crystal, symmetry, functional, remark, result
Ga₈NiMg₂, "Cmmm, no. 65", r²SCAN+SOC, -, density of states within about 0.4 eV of the Fermi energy 0.335 states/eV per atom
RuCr₃VMn₃, "Pmmm, no. 47", GGA-PBEsol, doubtful, mean atomic volume 12 Å3/atom